Simulation summary

[LAK on r²SCAN geometries] non-crystalline In–Ga–Zn oxide with [In]:[Ga]:[Zn] = 1:2:1, Ga atom (bonded to 5 O at 1.89 to 2.12 Å), quenched sample no. 1, free of defects (remark: such values missed their lab check; a learned potential made the glass): nuclear quadrupole coupling constant C_Q of ⁷¹Ga = -18.2 MHz
[LAK on r²SCAN geometries] Ga2O3 with an amorphous structure, Ga atom (with a share of the trapped electrons; neighbours O at 1.91, 1.93 and 2.07 Å; nearest metal Ga at 2.58 Å; 1.48 Å from the defect) at an O vacancy (charge 0; the missing O was bonded to 3 Ga; nearest metals Ga at 1.5 Å, Ga at 1.7 Å, Ga at 2.2 Å, Ga at 3.3 Å and Ga at 3.5 Å) (remark: such values missed their lab check; a learned potential made the glass): nuclear quadrupole coupling constant C_Q of ⁷¹Ga = -30.8 MHz, EFG asymmetry parameter η = 0.73